Simulation summary

crystal & symmetry & system & method & result \\
\hline
YTiMoIr$_2$ & #119 & - & DFT (PBEsol) & ΔE$_f$ -0.5 eV per atom \\
InMgSb & R3m & - & DFT (PBEsol) & atomic volume 27 Å³/atom \\
Hf$_4$NiPd$_7$Sn$_4$ & #215 & - & DFT (PBEsol) & atomic volume 17 Å³/atom \\
CdHgSeTe & #25 & - & PET-MAD-S 1.6+D3(BJ) (machine-learned potential) & atomic volume 32 Å³/atom \\
ε-FeSi & P213 & - & PET-MAD-S 1.6 (machine-learned potential) & atomic volume 11 Å³/atom \\
AgHg$_5$Cu & #44 & at the lattice parameters of AgAu$_5$Cu & HISS & near-Fermi-level density of states (DOS, window half-width ≈ 0.2 eV) 0.204 states/eV per atom \\
Ti$_3$Pd$_5$ & #123 & +2.4% axial strain in the [100] direction & WC & near-Fermi-level density of states (DOS, window half-width ≈ 0.2 eV) 0.719 states/eV per atom \\
Ag$_3$PS$_4$ & #31 & [001]–[010] shear strain: +6.75% & DFT (PBEsol) & conduction-band effective mass 0.20 mₑ \\